We ran r2SCAN on r2SCAN+rVV10 geometries on a C atom (in CO; bonded to O, and to 3 Ti of the surface) of reacted Mo(CO)6 (split into C4MoO4 (on Ti), C (on Ti), O (on Ti) and CO (on Ti)) on uncovered (0001) face of titanium (adsorbate coverage of 0.84 per nm²) (remark: other products may be lower) and found that its Bader charge of C (ground state) is -0.66 e, its Bader charge of C (with the core hole, counting its charge) is -0.91 e and its adsorbate's gain of Bader electrons with the core hole (which overstates the charge transfer) is 0.94.
We ran r2SCAN on HSE06 geometries on Ga on Si's site next to O on C's site in 4H-SiC (P63mc) (4H polytype, charge 0, spin 1/2, on the hexagonal site of Si and the quasi-cubic site of C, about C1 symmetry, nucleus: Si with 4 C at 1.88 to 1.89 Å, 2.9 Å from the atom with the most spin) and found that its net spin on the atom (in its Voronoi cell) is 0.028 electrons.
When a shorted FeCAP made of (001)-oriented Pca21 Hf0.5Zr0.5O2 and (111)-oriented, titanium-terminated TiN electrodes (8 cation planes thick, ordered alloy, rock-salt TiN strained to fit the film, single domain, polarization counted from cubic fluorite, with Sn in place of all the outermost cations at its top interface, polarized toward the top interface, planes counted from the interface that the polarization points away from) is calculated with r2SCAN+rVV10 (remark: not checked against measurements; an interface reacted), the mean cation Bader charge in cation plane 7 is 2.65 e and the mean cation Bader charge in cation plane 8 is 1.11 e.
We ran harmonic transition-state theory on RPBE//rev-vdW-DF2 on the reaction chd* → cyclo[CH2CHCHCHCHCH]* + H* on Ir(111) precovered with 1.9 (Cp) per nm² (1.61 nm² cell, chd: 1,3-cyclohexadiene) (remark: the layer has a lower arrangement that the search missed; may be too fast, as any rise to the separated fragments isn't counted) and found that its log10 of the forward rate constant in s⁻¹ (200 °C) is 5.7, its log10 of the forward rate constant in s⁻¹ (300 °C) is 7.0 and its log10 of the forward rate constant in s⁻¹ (400 °C) is 7.9.
When a Zn atom (bonded to 3 O and 1 H; to 4 O without the defect; 1.74 Å from the defect) at an O vacancy holding one H (charge +1; as H on metal; the missing O was bonded to 1 In, 1 Ga and 1 Zn; nearest metals Ga at 1.7 Å, Zn at 1.8 Å, In at 2.3 Å, Zn at 3.4 Å and In at 3.5 Å) in amorphous indium gallium zinc oxide with an atomic ratio of In:Ga:Zn = 5:1:3 is calculated with r2SCAN meta-GGA (remark: such values missed their lab check; a learned potential made the glass; the sign means little, as η is near 1), the quadrupole coupling C_Q of ⁶⁷Zn is -20.3 MHz and the field-gradient asymmetry η is 0.93.
When monoclinic Hf0.5Zr0.5O2, space group P21/c, anion-doped with carbon (1.56% of anion sites) and containing 1.56% compensating oxygen vacancies (cell and ions relaxed to zero stress, single Hf16Zr16CO62 SQS cell) is calculated with DFT (PBEsol) (remark: not checked against measurements), the energy relative to the polar Pca21 phase is -66.5 meV per formula unit.
We ran HSE06 on r2SCAN+rVV10 geometries on wurtzite AlN co-doped with Mg (16.7% of cation sites) and Si (16.7% of cation sites) ((0001) thin film, in-plane biaxial strain +2%, one Al32Mg8Si8N48 quasirandom supercell, homogeneous ferroelectric switching along the path through the planar h-BN-like configuration) and found that its calculated band gap (at the transition state) is 4.24 eV.
We ran RPBE on ZrSi2 (Cmcm, No. 63) (C49-type, c < a < b, uniaxial tensile stress along [100], other stress components zero) (remark: not checked against measurements; in r2SCAN an instability sets in before the peak) and found that its engineering tensile strain at the peak stress is 22.5 %.
We ran harmonic transition-state theory on RPBE//rev-vdW-DF2 on the reaction Cu(hfac)2* → Cu(hfac)* + hfac* on Al-terminated θ-CuAl2(001) precovered with 1.6 CH3CH(CH2)CH3 per nm² (1.83 nm² cell, hfac: hexafluoroacetylacetonate) (remark: the layer has a lower arrangement that the search missed; the saddle has no imaginary mode on a rigid slab; the surface itself rearranges; may be too fast, as any rise to the separated fragments isn't counted) and found that its log10 of the reaction probability per collision from the gas (300 °C, if the layer doesn't block it) is 0.0.
We ran ωB97M-V/SMD//B3LYP-D4 with no outer waters on aqueous [Ru(NO3)2(OH)(H2O)3] (octahedral, doublet, ligand bound by 2 O; ligand, in any protonation state: nitrate) and found that its lowest Wiberg bond order from Ru to the ligand's O is 0.30, its highest Wiberg bond order from Ru to the ligand's O is 0.42, its Wiberg bond order from Ru to hydroxide is 0.77, its lowest Wiberg bond order from Ru to water is 0.32 and its highest Wiberg bond order from Ru to water is 0.34.
When the abstraction reaction WO2Cl2 + SiCl3 → WO2Cl + SiCl4 in the gas phase is calculated with CCSD(T)//ωB97X-D3(BJ) (remark: the same calculation in ωB97M-V missed its lab check on activation energies; strong spin-orbit coupling is left out; its basis overbinds saddles with such heavy atoms, so the barrier is probably too low), the activation enthalpy at 298 K (from separated reactants, doublet path) is 17.5 kJ/mol.
We ran rev-vdW-DF2//r2SCAN+rVV10 on diethylzinc on bare GaSb(110) (molecularly adsorbed at 0.63 per nm²) (remark: the same calculation in r2SCAN+rVV10 missed its lab check; at best metastable, as a reacted form is lower in r2SCAN+rVV10) and found that its adsorption energy (negative if bound) is -0.63 eV.